[r2SCAN] Mo3 Os1 Ta4 (space group #47): shear modulus = 114 GPa, Young's modulus = 299 GPa
[PBEsol] TaNbC2 (space group P4/nmm): shear modulus = 226 GPa, Young's modulus = 552 GPa
[r2SCAN] Fe7 In1 S32 Sc15 Sr1 (space group #160): shear modulus = 32 GPa, Young's modulus = 84 GPa
[PBEsol] N2 Ni1 O6 (space group #2): shear modulus = 13 GPa, Young's modulus = 29 GPa